BaBeF4 in Pnma / r²SCAN / magnetic moment: 0.0 μB/atom
cubic Cs₂BaCaCl₆ in Fm3̄m, cubic / r²SCAN0 / magnetic moment: 0.0 μB/atom
tetragonal TaV₄Mn₅ in I4/mmm, tetragonal / r²SCAN / magnetic moment: 0.2 μB/atom
hexagonal TiTa₄N₅ in P6₃/mmc, hexagonal / r²SCAN (remark: the magnetic order is undecided) / magnetic moment: 0.1 μB/atom
triclinic FeGe₄P₄ in P1, triclinic / r²SCAN / magnetic moment: 0.0 μB/atom
trigonal Ba₂I₂O₃ in P3̄m1, trigonal / r²SCAN+rVV10 / magnetic moment: 0.0 μB/atom
tetragonal Pb₂F₇ in I4/m, tetragonal / r²SCAN+rVV10 / magnetic moment: 0.0 μB/atom
orthorhombic ZrCoSi₃ in Cmmm, orthorhombic / PBE / magnetic moment: 0.0 μB/atom